Calculations on orthorhombic Sr2CuO3 (Immm, no. 71) with r²SCAN yield a mean force-constant self-term for Sr of 130 N/m, a mean force-constant self-term for Cu of 225 N/m and a mean force-constant self-term for O of 129 N/m.

With r²SCAN, we obtain for copper metaborate CuB2O4 a mean force-constant self-term for Cu of 232 N/m, a mean force-constant self-term for B of 514 N/m and a mean force-constant self-term for O of 418 N/m.

Calculations on Ba2HfZrO6 (Fm-3m) with r²SCAN yield a mean force-constant self-term for Ba of 95 N/m, a mean force-constant self-term for Hf of 359 N/m, a mean force-constant self-term for Zr of 347 N/m and a mean force-constant self-term for O of 161 N/m.

With r²SCAN, we obtain for cubic Sr6Al7O16 (I-43d, no. 220) a mean force-constant self-term for Sr of 117 N/m, a mean force-constant self-term for Al of 438 N/m and a mean force-constant self-term for O of 240 N/m.

With r2SCAN+rVV10, we obtain for rhombohedral K6SnBr8 (R-3, no. 148) a mean force-constant self-term for K of 28 N/m, a mean force-constant self-term for Sn of 66 N/m and a mean force-constant self-term for Br of 33 N/m.

With r²SCAN, we obtain for Dy3WO6(BO3) (P63) a mean force-constant self-term for Dy of 221 N/m, a mean force-constant self-term for W of 697 N/m, a mean force-constant self-term for B of 656 N/m and a mean force-constant self-term for O of 264 N/m.

Calculations on triclinic Mn2CrV3(PO4)6 (P1, no. 1) with r2SCAN+U yield a mean force-constant self-term for Mn of 104 N/m, a mean force-constant self-term for Cr of 380 N/m, a mean force-constant self-term for V of 390 N/m, a mean force-constant self-term for P of 968 N/m and a mean force-constant self-term for O of 348 N/m.

Calculations on trigonal Sc2SeO6 (P321, no. 150) with r²SCAN yield a mean force-constant self-term for Sc of 244 N/m, a mean force-constant self-term for Se of 664 N/m and a mean force-constant self-term for O of 240 N/m.